Relaxed structures from a DFT study of Li on Ga's site at the threading screw (c-type) dislocation in GaN (P63mc)

They can include metastable forms and reference structures, such as a clean host or a free molecule. Learned potentials proposed many of the starting structures, and made any amorphous part.

The defect in the dipole's cell (Ga335LiN336, charge +2), relaxed in r2SCAN:
672
Lattice="17.5781 -19.2567 2.5678 20.6375 19.2567 -2.5087 0 0 10.3674" pbc="T T T"
N 15.359 13.312 -1.374
N 16.957 10.544 -1.334
N 23.307 10.564 -1.309
N 24.889 13.329 -1.293
N 20.131 10.555 -1.244
N 18.532 13.319 -1.179
N 21.712 13.325 -1.157
N 23.286 16.091 -0.983
Ga 13.753 8.699 -0.913
Ga 26.517 8.728 -0.901
N 20.106 16.083 -0.933
Ga 15.337 11.456 -0.792
Ga 15.355 5.954 -0.66
Ga 24.92 5.987 -0.699
Ga 16.942 8.708 -0.683
Ga 23.326 8.726 -0.677
Ga 24.919 11.473 -0.738
Ga 20.135 8.716 -0.603
Ga 18.53 11.46 -0.614
Ga 21.725 11.468 -0.598
Ga 16.922 14.205 -0.556
Ga 18.548 5.965 -0.516
Ga 21.739 5.971 -0.526
Ga 20.12 14.208 -0.45
Ga 23.314 14.216 -0.506
Ga 23.35 3.223 -0.369
Ga 16.967 3.215 -0.334
Ga 20.157 3.222 -0.291
N 4.25 3.237 -0.239
Ga 18.513 16.945 -0.218
Ga 21.7 16.959 -0.213
Ga 12.2 0.483 0.022
Ga 15.39 0.471 -0.017
Ga 18.577 0.47 -0.008
Ga 21.759 0.478 -0.002
N 32.813 3.205 0.031
N 7.494 3.225 0.073
N 9.242 0.416 0.22
Ga 2.633 2.286 0.243
Ga 23.382 -2.272 0.369
Ga 5.821 2.286 0.373
Ga 34.466 2.267 0.406
N 28.183 -3.291 0.482
Ga 13.824 -2.281 0.466
N 9.055 5.947 0.51
N 31.232 5.963 0.474
Ga 26.551 -2.237 0.583
Ga 31.262 2.217 0.673
N 29.606 3.185 0.666
N 10.621 8.705 0.699
N 29.657 8.728 0.726
Ga 24.969 -5.031 0.775
N 8.941 -3.146 0.775
N 10.738 3.214 0.834
Ga 32.873 5.027 0.847
N 7.425 -5.925 0.913
Ga 12.241 -5.027 0.893
Ga 10.631 -2.268 0.932
Ga 9.044 2.395 0.891
Ga 7.394 5.036 0.882
N 28.071 5.957 0.91
N 29.008 -0.514 0.995
N 12.225 5.947 0.975
N 13.792 8.705 1.042
Ga 10.649 -7.771 1.132
Ga 26.553 -7.808 1.081
N 26.486 8.727 1.055
Ga 28.109 -5.068 1.197
N 31.337 -3.164 1.185
Ga 8.986 7.782 1.154
N 15.376 11.469 1.163
N 24.895 11.494 1.217
N 5.81 -3.166 1.32
N 26.506 3.163 1.297
Ga 29.711 5.018 1.306
N 15.375 5.925 1.297
N 24.907 5.951 1.257
N 16.96 8.7 1.271
N 23.313 8.72 1.277
N 18.545 11.471 1.339
Ga 9.058 -4.995 1.355
N 13.803 3.139 1.438
Ga 10.587 5.037 1.403
N 18.554 5.938 1.439
N 21.734 5.945 1.429
N 20.137 8.709 1.351
N 21.719 11.481 1.355
N 16.96 14.233 1.398
N 23.301 14.25 1.449
Ga 7.473 -7.774 1.489
Ga 29.734 -7.805 1.452
N 34.497 -3.165 1.548
Ga 29.619 -2.342 1.495
Ga 12.166 7.793 1.54
Ga 28.113 7.798 1.529
N 20.127 14.238 1.503
N 16.977 3.167 1.622
N 23.341 3.174 1.589
Ga 31.301 -5.047 1.701
N 7.166 -0.379 1.683
N 28.204 0.26 1.727
N 20.159 3.178 1.665
Ga 13.75 10.543 1.654
Ga 26.518 10.56 1.706
N 18.532 16.993 1.737
N 21.705 16.999 1.742
Ga 5.869 -5.038 1.783
N 4.169 -0.395 1.821
Ga 28.13 2.259 1.76
Ga 26.531 5.044 1.782
Ga 15.348 7.788 1.84
Ga 24.929 7.805 1.832
Ga 7.39 -2.264 1.897
N 1.032 -0.414 1.866
N 32.918 -0.39 1.904
N 36.094 -0.422 1.938
N 15.409 0.396 1.938
N 18.589 0.418 1.948
N 24.984 0.389 1.936
Ga 13.759 5.034 1.869
Ga 16.939 10.539 1.896
Ga 23.328 10.555 1.92
Ga 15.342 13.282 1.856
Ga 24.921 13.311 1.934
N 12.236 0.291 1.969
N 21.778 0.42 1.956
Ga 18.543 7.795 1.992
Ga 21.737 7.801 1.99
Ga 20.134 10.546 1.987
Ga 12.235 2.228 2.058
Ga 16.956 5.044 2.091
Ga 20.149 5.05 2.15
Ga 23.341 5.051 2.061
Ga 18.532 13.287 2.051
Ga 21.725 13.298 2.072
Ga 4.242 -2.287 2.196
N 20.207 -2.328 2.249
Ga 32.88 -2.313 2.19
N 2.624 2.347 2.2
Ga 24.942 2.293 2.239
Ga 23.315 16.05 2.244
N 15.399 -16.031 2.321
N 18.612 -16.026 2.261
N 17.014 -2.336 2.266
N 23.409 -2.331 2.33
Ga 8.803 0.345 2.317
Ga 15.39 2.29 2.311
N 5.808 2.37 2.322
Ga 20.121 16.037 2.295
N 13.832 -2.361 2.417
Ga 18.571 2.3 2.385
Ga 21.757 2.305 2.377
N 34.455 2.335 2.371
N 17.005 -13.29 2.507
N 20.216 -13.288 2.514
N 18.612 -5.072 2.474
N 21.811 -5.068 2.525
N 18.611 -10.55 2.604
N 17.011 -7.813 2.622
N 20.213 -7.81 2.61
N 15.416 -5.08 2.572
N 26.635 -2.36 2.579
Ga 2.607 0.459 2.602
Ga 5.718 0.466 2.603
N 13.795 -13.291 2.658
N 23.429 -13.294 2.696
N 15.405 -10.552 2.68
N 21.818 -10.551 2.683
N 25.008 -5.062 2.732
Ga 13.849 -0.463 2.739
Ga 17.01 -0.453 2.687
Ga 20.185 -0.447 2.689
Ga 23.367 -0.44 2.712
Ga 34.566 0.44 2.718
Ga 37.68 0.452 2.684
N 31.255 2.366 2.663
Ga 17.02 -16.974 2.815
N 13.812 -7.816 2.785
N 23.414 -7.807 2.751
N 12.23 -5.092 2.845
Ga 26.527 -0.476 2.767
N 7.426 5.054 2.836
N 32.849 5.088 2.805
N 25.019 -10.553 2.918
N 12.201 -10.539 2.905
N 10.68 -2.424 2.888
Ga 31.73 0.616 2.946
N 8.966 2.26 2.854
N 26.605 -7.793 3.038
Ga 18.617 -3.202 2.966
Ga 21.799 -3.195 3.003
Ga 4.204 3.211 2.987
Ga 15.423 -14.223 3.132
Ga 18.611 -14.22 3.066
N 10.608 -7.774 3.088
Ga 15.447 -3.211 3.052
Ga 10.72 -0.542 3.091
N 9.033 7.766 3.111
Ga 21.795 -14.219 3.154
Ga 17.019 -11.469 3.236
Ga 20.203 -11.466 3.24
Ga 17.028 -5.961 3.193
Ga 20.207 -5.954 3.173
N 28.205 -5.028 3.162
Ga 24.988 -3.184 3.176
Ga 32.904 3.238 3.239
Ga 15.432 -8.718 3.334
Ga 18.614 -8.712 3.251
Ga 21.796 -8.71 3.319
Ga 23.386 -5.949 3.304
N 9.007 -4.998 3.315
Ga 12.309 -3.247 3.348
Ga 7.376 3.179 3.283
N 29.64 5.018 3.266
Ga 13.83 -11.465 3.385
Ga 23.385 -11.467 3.404
N 7.43 -7.758 3.447
N 29.782 -7.787 3.409
Ga 13.855 -5.976 3.37
N 29.887 -2.284 3.431
N 10.63 4.976 3.362
Ga 24.974 -8.711 3.538
N 12.206 7.757 3.497
N 28.069 7.79 3.487
Ga 12.24 -8.705 3.562
Ga 26.553 -5.945 3.609
N 13.786 10.537 3.608
Ga 10.65 -11.465 3.675
Ga 10.655 -5.94 3.715
N 5.839 -4.986 3.741
N 31.38 -5.027 3.658
Ga 28.164 -3.185 3.707
N 27.962 2.206 3.725
N 26.467 5.03 3.739
Ga 8.98 5.93 3.734
Ga 31.285 5.951 3.701
N 26.485 10.563 3.662
N 13.799 4.991 3.825
N 15.376 7.77 3.795
N 24.895 7.798 3.786
N 16.954 10.549 3.85
N 15.355 13.327 3.809
Ga 9.061 -8.698 3.892
Ga 28.147 -8.712 3.872
N 7.427 -2.185 3.855
Ga 29.606 3.203 3.876
N 18.549 7.786 3.945
N 21.723 7.794 3.944
Ga 10.573 8.702 3.926
N 20.13 10.557 3.94
N 23.307 10.562 3.874
N 24.89 13.328 3.891
Ga 29.731 -5.962 4.046
Ga 9.075 -3.183 3.973
N 12.243 2.181 4.004
Ga 10.572 3.151 4.006
N 16.969 5.015 4.045
N 23.307 5.03 4.015
Ga 29.699 8.719 3.953
N 18.529 13.323 4.006
N 21.711 13.326 4.027
Ga 7.472 -5.939 4.141
N 32.961 -2.261 4.147
N 20.14 5.027 4.103
Ga 28.102 5.969 4.141
N 4.25 -2.238 4.152
N 24.871 2.258 4.195
Ga 12.162 5.941 4.202
N 23.285 16.092 4.201
N 15.387 2.249 4.264
N 18.562 2.264 4.339
N 21.73 2.27 4.331
Ga 13.751 8.705 4.27
Ga 26.518 8.724 4.283
N 20.102 16.087 4.251
Ga 31.327 -3.248 4.418
Ga 29.827 -0.681 4.431
Ga 15.335 11.466 4.391
Ga 24.92 11.471 4.446
Ga 5.886 -3.191 4.543
N 5.868 0.519 4.541
Ga 26.49 3.241 4.515
Ga 15.352 5.956 4.523
Ga 24.92 5.981 4.484
Ga 16.94 8.711 4.5
Ga 23.327 8.724 4.506
N 16.98 -0.49 4.643
N 20.163 -0.485 4.643
N 2.652 0.497 4.555
N 37.68 0.49 4.638
Ga 20.134 8.718 4.581
Ga 18.529 11.463 4.57
Ga 21.725 11.468 4.585
Ga 16.92 14.213 4.63
N 13.779 -0.506 4.697
N 23.325 -0.487 4.667
N 26.432 -0.486 4.708
N 34.509 0.481 4.674
Ga 13.758 3.209 4.656
Ga 18.545 5.967 4.667
Ga 21.736 5.974 4.658
Ga 20.118 14.211 4.733
Ga 23.314 14.217 4.678
N 17.012 -16.921 4.773
Ga 34.511 -3.237 4.771
N 31.37 0.406 4.779
Ga 16.962 3.216 4.848
Ga 23.329 3.233 4.817
N 18.6 -3.227 4.921
Ga 7.511 -0.442 4.912
Ga 27.994 0.548 4.924
N 4.258 3.232 4.945
Ga 20.149 3.224 4.893
N 18.608 -14.177 5.02
N 15.394 -3.231 5.009
N 21.806 -3.226 4.96
Ga 18.506 16.955 4.967
Ga 21.697 16.96 4.971
N 15.408 -14.181 5.088
N 21.806 -14.172 5.108
N 17.005 -5.967 5.147
N 20.212 -5.966 5.128
N 25.022 -3.219 5.139
Ga 1.065 -0.467 5.097
Ga 4.259 -0.46 5.051
N 10.5 -0.43 5.079
N 17.008 -11.443 5.19
N 20.211 -11.441 5.193
N 18.61 -8.704 5.204
Ga 32.973 -0.545 5.19
Ga 36.109 -0.481 5.178
Ga 12.216 0.476 5.183
Ga 15.394 0.471 5.163
Ga 18.575 0.471 5.176
Ga 21.745 0.478 5.183
Ga 24.886 0.502 5.167
N 32.831 3.23 5.196
N 13.806 -11.44 5.339
N 15.405 -8.704 5.288
N 21.816 -8.707 5.273
N 13.797 -5.965 5.327
N 23.42 -5.966 5.261
N 12.178 -3.216 5.31
N 7.501 3.221 5.258
N 23.414 -11.453 5.358
Ga 2.638 2.285 5.428
Ga 15.435 -16.052 5.548
Ga 18.61 -16.048 5.489
N 12.198 -8.702 5.518
N 25.018 -8.718 5.493
Ga 17.012 -2.284 5.494
Ga 20.196 -2.28 5.477
N 9.306 0.319 5.463
N 10.607 -11.464 5.633
N 26.622 -5.953 5.564
Ga 13.833 -2.284 5.649
Ga 23.381 -2.269 5.557
Ga 5.831 2.279 5.552
Ga 34.476 2.273 5.596
Ga 17.019 -13.298 5.736
Ga 20.198 -13.295 5.744
N 10.59 -5.937 5.675
Ga 18.612 -5.035 5.704
N 28.273 -3.148 5.669
N 9.053 5.947 5.693
N 31.234 5.967 5.658
Ga 18.61 -10.543 5.834
N 9.018 -8.7 5.848
N 28.198 -8.726 5.829
Ga 20.205 -7.788 5.841
Ga 15.428 -5.039 5.801
Ga 21.796 -5.031 5.754
Ga 26.556 -2.243 5.812
N 29.572 3.212 5.812
Ga 13.841 -13.29 5.883
Ga 23.378 -13.302 5.923
Ga 15.427 -10.543 5.91
Ga 21.795 -10.543 5.912
Ga 17.02 -7.79 5.853
Ga 31.276 2.35 5.909
N 10.619 8.702 5.882
N 29.655 8.733 5.909
Ga 13.834 -7.792 6.016
Ga 23.389 -7.787 5.981
N 29.786 -5.948 5.998
Ga 24.974 -5.019 5.964
N 8.956 -3.151 5.955
N 10.733 3.214 6.004
Ga 32.885 5.047 6.045
Ga 24.979 -10.553 6.145
Ga 12.238 -10.543 6.131
N 7.427 -5.926 6.098
Ga 12.247 -5.034 6.076
Ga 10.652 -2.273 6.086
Ga 9.052 2.394 6.064
Ga 7.395 5.033 6.065
N 28.061 5.968 6.095
N 12.223 5.946 6.159
N 13.792 8.703 6.225
N 26.483 8.734 6.238
Ga 10.648 -7.774 6.315
Ga 26.565 -7.784 6.263
Ga 8.985 7.781 6.337
N 15.378 11.462 6.345
Ga 28.144 -4.995 6.366
N 31.313 -3.115 6.38
N 24.896 5.962 6.437
N 24.895 11.498 6.401
Ga 9.063 -4.996 6.538
N 5.811 -3.167 6.503
N 26.468 3.188 6.462
Ga 29.705 5.04 6.492
N 15.376 5.927 6.479
N 16.961 8.699 6.454
N 20.136 8.711 6.534
N 23.309 8.724 6.459
N 18.545 11.472 6.523
N 21.719 11.483 6.539
Ga 29.733 -7.788 6.636
N 13.804 3.145 6.617
Ga 10.585 5.036 6.579
N 18.553 5.938 6.622
N 21.731 5.948 6.612
N 16.958 14.237 6.584
N 23.301 14.252 6.632
Ga 7.473 -7.775 6.673
N 34.491 -3.156 6.73
Ga 12.165 7.792 6.722
Ga 28.11 7.807 6.716
N 20.126 14.239 6.687
N 16.976 3.168 6.805
N 20.156 3.179 6.849
N 23.333 3.178 6.775
Ga 13.751 10.539 6.835
Ga 31.299 -5.02 6.88
Ga 29.68 -2.168 6.854
N 7.175 -0.381 6.873
N 28.159 0.4 6.927
Ga 26.518 10.566 6.89
N 18.53 16.993 6.92
N 21.703 17 6.926
Ga 5.87 -5.04 6.967
N 4.168 -0.397 7.001
Ga 28.093 2.349 7.021
Ga 26.516 5.06 6.97
Ga 15.349 7.788 7.023
Ga 24.925 7.812 7.016
Ga 15.346 13.272 7.037
Ga 7.396 -2.277 7.076
N 1.023 -0.412 7.051
N 32.864 -0.37 7.131
N 36.061 -0.41 7.133
N 12.245 0.32 7.146
N 15.409 0.401 7.12
N 18.588 0.418 7.133
N 21.776 0.42 7.14
N 24.977 0.4 7.126
Ga 13.76 5.037 7.051
Ga 16.941 10.536 7.079
Ga 23.327 10.559 7.104
Ga 24.921 13.315 7.118
Ga 12.23 2.253 7.235
Ga 23.337 5.055 7.248
Ga 18.543 7.795 7.176
Ga 21.736 7.803 7.174
Ga 20.134 10.548 7.17
Ga 18.531 13.289 7.234
Ga 16.956 5.045 7.275
Ga 20.148 5.051 7.334
Ga 21.725 13.3 7.255
N 18.618 -16.025 7.445
Ga 4.241 -2.288 7.381
N 17.012 -2.334 7.449
N 20.206 -2.328 7.433
Ga 32.88 -2.298 7.392
N 29.392 -0.221 7.42
N 2.626 2.345 7.383
Ga 24.937 2.303 7.439
Ga 23.313 16.052 7.428
N 15.406 -16.028 7.504
N 23.409 -2.329 7.514
Ga 8.782 0.356 7.492
Ga 15.389 2.294 7.494
N 5.814 2.367 7.502
Ga 20.118 16.038 7.478
N 13.829 -2.349 7.603
Ga 18.57 2.3 7.569
Ga 21.754 2.305 7.562
N 34.454 2.344 7.551
N 17.007 -13.288 7.69
N 20.218 -13.289 7.698
N 18.61 -5.071 7.658
N 21.809 -5.067 7.708
N 13.8 -13.284 7.839
N 18.611 -10.549 7.787
N 17.01 -7.81 7.806
N 20.212 -7.809 7.794
N 15.413 -5.075 7.755
N 26.64 -2.354 7.768
Ga 2.601 0.458 7.785
Ga 5.707 0.466 7.788
N 23.43 -13.297 7.881
N 21.818 -10.551 7.867
N 15.406 -10.547 7.864
N 23.412 -7.807 7.934
N 25.005 -5.059 7.917
Ga 13.858 -0.453 7.927
Ga 17.01 -0.452 7.872
Ga 20.186 -0.447 7.874
Ga 23.373 -0.437 7.903
Ga 34.489 0.452 7.913
Ga 37.66 0.453 7.868
Ga 31.334 0.564 7.921
N 31.257 2.44 7.853
Ga 17.027 -16.972 8.001
N 13.809 -7.808 7.97
N 12.221 -5.074 8.03
Ga 26.569 -0.426 7.988
N 8.982 2.223 8.034
N 7.435 5.035 8.019
N 32.861 5.086 7.999
N 25.016 -10.557 8.1
N 12.201 -10.534 8.087
Ga 18.615 -3.201 8.15
N 10.665 -2.362 8.056
Ga 18.613 -14.22 8.25
N 26.6 -7.806 8.217
Ga 15.443 -3.207 8.237
Ga 21.799 -3.194 8.188
Ga 4.206 3.208 8.171
Ga 15.427 -14.219 8.317
Ga 21.796 -14.223 8.338
N 10.606 -7.766 8.272
N 28.197 -5.067 8.319
Ga 10.811 -0.499 8.263
N 9.032 7.758 8.295
Ga 17.019 -11.466 8.42
Ga 20.203 -11.466 8.424
Ga 18.613 -8.711 8.435
Ga 17.026 -5.958 8.377
Ga 20.206 -5.953 8.357
Ga 24.989 -3.174 8.367
Ga 32.9 3.217 8.439
N 29.659 5.067 8.448
Ga 15.43 -8.713 8.518
Ga 21.795 -8.71 8.503
Ga 23.384 -5.948 8.489
N 9.008 -4.979 8.5
Ga 12.296 -3.226 8.524
Ga 7.379 3.162 8.476
N 10.633 4.971 8.543
Ga 13.833 -11.458 8.57
Ga 23.384 -11.47 8.588
N 7.431 -7.751 8.63
N 29.781 -7.794 8.593
Ga 13.849 -5.966 8.555
Ga 12.238 -8.699 8.745
Ga 24.97 -8.716 8.719
N 12.207 7.753 8.68
N 28.069 7.804 8.671
Ga 26.546 -5.962 8.783
N 31.387 -5.05 8.832
N 29.859 -2.376 8.812
N 13.789 10.528 8.791
N 26.484 10.566 8.846
Ga 10.651 -11.457 8.859
Ga 10.651 -5.932 8.901
N 5.84 -4.977 8.925
Ga 28.137 -3.256 8.908
N 28.025 2.346 8.904
N 26.462 5.058 8.923
Ga 8.982 5.924 8.919
Ga 31.301 5.969 8.882
N 7.423 -2.161 9.037
N 13.802 4.99 9.009
N 15.378 7.767 8.978
N 24.892 7.806 8.971
Ga 9.06 -8.693 9.076
Ga 28.145 -8.716 9.056
Ga 29.645 3.252 9.066
N 18.55 7.783 9.129
N 21.724 7.792 9.128
Ga 10.572 8.694 9.11
Ga 29.702 8.724 9.136
Ga 29.732 -5.97 9.228
Ga 9.064 -3.163 9.168
N 12.257 2.188 9.183
Ga 10.612 3.167 9.229
N 16.971 5.013 9.229
N 23.312 5.028 9.201
Ga 7.473 -5.931 9.324
N 32.956 -2.259 9.336
N 4.247 -2.235 9.337
N 20.143 5.025 9.287
Ga 28.107 5.98 9.32
N 15.392 2.249 9.447
N 24.909 2.262 9.391
Ga 12.166 5.941 9.387
Ga 29.638 -0.591 9.479
N 18.567 2.264 9.523
N 21.741 2.27 9.515
Ga 31.351 -3.286 9.62
Ga 5.886 -3.18 9.73
N 2.64 0.498 9.738
N 5.839 0.533 9.718
Ga 26.536 3.26 9.693
N 16.978 -0.488 9.827
N 20.169 -0.482 9.828
N 37.664 0.489 9.821
Ga 13.766 3.209 9.845
N 13.765 -0.499 9.882
N 23.341 -0.483 9.856
N 26.504 -0.535 9.9
N 31.256 0.438 9.886
N 34.472 0.48 9.864
N 17.012 -16.919 9.956
Ga 34.507 -3.229 9.958
N 18.598 -3.226 10.105
N 21.802 -3.227 10.144
Ga 7.477 -0.407 10.116
Li 27.756 0.825 10.141
N 18.61 -14.178 10.204
N 15.388 -3.227 10.192
Ga 4.246 -0.456 10.238
N 10.429 -0.352 10.22
N 15.412 -14.18 10.272
N 21.808 -14.176 10.291
N 17.003 -5.964 10.331
N 20.209 -5.967 10.311
N 25.006 -3.24 10.325
Ga 1.052 -0.465 10.278
Ga 32.866 -0.498 10.287
Ga 36.082 -0.479 10.347
Ga 24.961 0.458 10.326
N 17.009 -11.442 10.373
N 20.211 -11.443 10.377
N 18.609 -8.705 10.388
N 23.412 -5.975 10.444
N 23.414 -11.464 10.542
N 13.809 -11.437 10.524
N 15.404 -8.701 10.472
N 21.813 -8.713 10.457
N 13.793 -5.956 10.51
N 12.157 -3.198 10.486
Ga 15.431 -16.053 10.73
Ga 18.609 -16.05 10.673
N 12.2 -8.694 10.701
N 25.008 -8.735 10.676
N 26.597 -5.998 10.742
Ga 17.009 -2.283 10.678
Ga 20.196 -2.279 10.661
N 10.615 -11.447 10.814
Ga 17.02 -13.298 10.919
Ga 20.2 -13.297 10.927
N 10.586 -5.932 10.859
Ga 18.611 -5.034 10.888
Ga 21.794 -5.032 10.937
Ga 18.611 -10.543 11.018
N 9.018 -8.695 11.031
N 28.194 -8.737 11.013
Ga 17.02 -7.788 11.036
Ga 20.204 -7.789 11.024
Ga 15.426 -5.036 10.986
Ga 13.845 -13.289 11.069
Ga 23.382 -13.313 11.106
Ga 15.429 -10.54 11.094
Ga 21.795 -10.549 11.096
Ga 13.834 -7.787 11.199
Ga 23.385 -7.794 11.163
N 29.781 -5.971 11.186
Ga 24.975 -10.564 11.33
Ga 12.244 -10.535 11.316
